Computed values

With HSE06 on r²SCAN geometries, we obtain for a Ga atom (bonded to 4 O at 1.78 to 1.90 Å) in a-InGaZnO4 (low density, 5.53 g/cc) (undefected host, quenched structure no. 7) (remark: such values missed their lab check; a learned potential made the glass) a ⁷¹Ga QCC (C_Q) of -16.0 MHz.